Simulation summary

Compound; Symmetry; Functional; Total magnetic moment per atom [μ_B/atom]
Nb8V; I4/mmm; r2SCAN meta-GGA; 0.00
BaHfInP₃; Cmcm; r2SCAN meta-GGA; 0.00
AlSiCN; P3m1; r2SCAN meta-GGA; 0.00
Sr₂Pb; P-62m; r2SCAN meta-GGA; 0.00